At the DFT (r2SCAN) level, Sr$_{2}$OF$_{2}$ [#164] shows a V/N of 16.6 Å³/atom.